Computed values

- D022 TiAl3, at 1.5 GPa: PET-OMAD-S (machine-learned potential) average volume per atom 15 Å^3/atom
- K4BeP2 (R-3m): PET-OMAD-S (machine-learned potential) polycrystalline shear modulus in the Voigt-Reuss-Hill approximation 6.12 GPa, isotropic Young's modulus in the Voigt–Reuss–Hill (VRH) scheme 16.48 GPa, elastic constant C11 31.94 GPa, elastic constant C12 12.11 GPa, elastic constant C13 7.22 GPa, elastic constant C33 45.16 GPa
- tetragonal Sc2InN3 (I4/mmm): WC calculated Eg^dir 0.520 eV
- AlBNP (R3m), +3% shear strain between [1-100] and [0001]: PBE+D3(BJ) polycrystalline shear modulus in the Voigt-Reuss-Hill approximation 119.9 GPa, isotropic Young's modulus in the Voigt–Reuss–Hill (VRH) scheme 291.8 GPa, strain energy 2.638 meV atom⁻¹, σ_shear 2.450 GPa, VRH Poisson's ratio 0.217